We ran PBEsol on CaSnO3 in Imma and found that its direction-averaged optical dielectric constant is 4.365 and its orientationally averaged refractive index in the long-wavelength limit is 2.089.

When Na$_2$Ni$_3$ in C2/m is calculated with LDA, the magnetization M is 0.17 Bohr magnetons per atom.

When TiIrZnCu in F-43m is calculated with r2SCAN, the D(E) averaged from about 0.2 eV below to about 0.2 eV above E$_F$ is 0.830 states/eV per atom and the average v$_F$ is 3.600 10⁵ m/s.

When ordered Na$_{0.5}$K$_{1.5}$S in P-4m2 is calculated with GAM, the elastic stiffness c33 is 37.08 GPa, the elastic stiffness c44 is 1.13 GPa, the VRH Poisson's ratio is 0.388, the longitudinal wave speed c$_L$ in a polycrystal is 3.844 km s⁻¹, the v$_t$ (polycrystal) is 1.645 km s⁻¹ and the Debye characteristic temperature from elastic data is 173.6 K.

We ran r2SCAN on KRbNa$_2$ZrTe$_4$ in P2 and found that its effective mass of electrons is 1.28 mₑ.

We ran SOGGA on GdNbO4 in I41/amd and found that its V/N is 14.7 Å³/atom.

When Zr$_3$SSe$_3$Te$_2$ in P3m1 is calculated with HSE06+D3(BJ), the D(E) averaged from about 0.2 eV below to about 0.2 eV above E$_F$ is 0.128 states/eV per atom.

We ran PBEsol on Mg2SiSn in I4/mmm and found that its V/N is 20.2 Å³/atom.

When AgZn2InSe4 in I-42m is calculated with SevenNet-0 (machine-learned potential), the V/N is 26.3 Å³/atom.

We ran HISS on Ni$_2$CoIn$_3$ in Cmmm (using the Ni$_2$AuIn$_3$ cell parameters) and found that its magnetization M is 0.36 Bohr magnetons per atom.

We ran LDA on Sc4HfTiIn6 in I4/mmm and found that its D(E) averaged from about 0.4 eV below to about 0.4 eV above E$_F$ is 0.911 states/eV per atom and its largest atomic spin magnetic moment is 0.008 μB.

We ran evGW@r²SCAN on ordered Al$_{0.75}$Ga$_{0.25}$O in P1 (uniaxially strained by +1.2% along [001]) and found that its theoretical E$_g$ is 4.80 eV.

When K$_3$TaSeTe$_3$ in R3m is calculated with r2SCAN, the lowest ω$_{opt}$(Γ) (< 0 if imaginary) is 46.54 1/cm, the direction-averaged optical dielectric constant is 4.618 and the orientationally averaged refractive index in the long-wavelength limit is 2.149.

When ZrS in P4/nmm (+0.8% biaxial strain in the (110) plane) is calculated with rev-vdW-DF2 (remark: doubtful), the average v$_F$ is 4.721 10⁵ m/s.

When NiCu$_3$ in Cmmm is calculated with r2SCAN, the electron-phonon coupling parameter is 0.095 and the electron mean free path (EMFP) at 300 K is 30.65 nm.

We ran r2SCAN on NaGaIn$_2$F$_6$ in R-3m and found that its density is 4.898 g/cm³, its average nearest-neighbor distance ⟨d$_{NN}$⟩ is 2.157 Å, its lattice parameter along the a axis is 5.933 Å, its lattice constant c is 14.56 Å and its first-shell ⟨d⟩ at the F site is 1.905 Å.

When NiCuAl$_2$ in P4/mmm is calculated with HSE06, the E$_f$ is -0.48 eV per atom.

We ran HSE06 on HfAl$_5$ in Cmmm (uniaxially strained by -1% along [001]) and found that its D(E) averaged from about 0.2 eV below to about 0.2 eV above E$_F$ is 0.421 states/eV per atom, its strain energy is 0.722 meV per atom and its uniaxial stress σ (positive in tension) is -1.529 GPa.

We ran PET-OMat-S (machine-learned potential) on ordered Mg$_{0.25}$Zn$_{0.75}$GeAs$_2$ in P1 (using the MgZn$_3$Si$_4$As$_8$ cell parameters) (remark: without LO-TO splitting) and found that its top zone-centre optical mode is 327 1/cm.

We ran r²SCAN+SOC on CrGa$_2$ in P6/mmm and found that its D(E) averaged from about 0.2 eV below to about 0.2 eV above E$_F$ is 0.453 states/eV per atom, its largest atomic spin magnetic moment is 3.513 μB and its maximum absolute m$_{orb}$ over all atomic sites is 0.011 μB.

We ran r2SCAN on Ga$_5$AlSb$_6$ in P31m and found that its V/N is 28.9 Å³/atom.

We ran HISS on Nb2Ti3Ir in R-3m and found that its D(E) averaged from about 0.2 eV below to about 0.2 eV above E$_F$ is 0.582 states/eV per atom.

When Cs$_2$RbGaF$_6$ in Fm-3m is calculated with PBEsol, the V/N is 19.0 Å³/atom.

We ran DD-RSH-CAM on CaZn$_5$O$_6$ in P31m and found that its theoretical E$_g$ is 4.50 eV.